{"formula": "Aem2 Ta3S2(010) on Cmce BaSiN2(010)", "xc": "r2SCAN+rVV10", "remark": "this method failed a lab check: work of separation", "work of separation [J/m²]": 0.589}
{"formula": "P-3m1 SrMg2As2(0001) covered by P42/mnm ZnF2(110)", "xc": "r2SCAN+rVV10", "work of separation [J/m²]": 0.934, "shortest distance across [Å]": 1.94, "interface dipole [eV]": 1.02}
{"formula": "R-3m RbLuO2(10-14) on top of R-3m RbTbS2(10-14)", "xc": "r2SCAN+rVV10 with HSE06 band edges", "remark": "4f levels left out", "valence offset (film less substrate) [eV]": -0.485, "conduction offset (film less substrate) [eV]": 1.56}
{"formula": "Fm-3m NaF(100) on top of P63mc BeO(11-20)", "xc": "r2SCAN+rVV10 with HSE06 band edges", "valence offset (film less substrate) [eV]": -2.93, "conduction offset (film less substrate) [eV]": -3.68}